Computed values

Cu3CoPtNi (space group P4mm) by WC => calculated VBM–CBM gap 0.00 eV
alpha-CF4 (space group C2/c), at 8 GPa by PBEsol+D3(BJ) => calculated VBM–CBM gap 10.27 eV
CuK2Rb3AsP (space group R-3m, no. 166), R-3m order with 0% unlike pairs by HSE06 => calculated VBM–CBM gap 1.43 eV
Ni7Mo (space group Fm-3m, no. 225), -4.5% biaxial strain in the (001) plane, other dimensions held by PBEsol => calculated VBM–CBM gap 0.00 eV
GaCuAu4 (space group Cmmm, no. 65) by HSE06 (remark: doubtful: it relaxed to a cell whose proportions differ from the given one's by over 8%) => calculated VBM–CBM gap 0.00 eV
CuNiAsO (space group P4/nmm, no. 129) by PBEsol+DMFT => calculated VBM–CBM gap 0.00 eV
Cu2AgIr3 (space group P3m1, no. 156) by r2SCAN => calculated VBM–CBM gap 0.00 eV
C20H16Br2 (space group P-1, no. 2), +0.75% biaxial strain in the (001) plane by r²SCAN+D3(BJ) => calculated VBM–CBM gap 3.27 eV
YMnC (space group P42/mmc) by HSE06 (remark: not the ground state) => calculated VBM–CBM gap 0.00 eV
Ru9Rh (space group P-6m2) by PBEsol+DMFT => calculated VBM–CBM gap 0.00 eV
NiRh4Mo3 (space group Cmm2, no. 35) by HSE06 => calculated VBM–CBM gap 0.00 eV
geversite (PtSb2) by r2SCAN => calculated VBM–CBM gap 0.00 eV [observed: band gap = 0.1 eV (indirect, approximate, optical absorption)]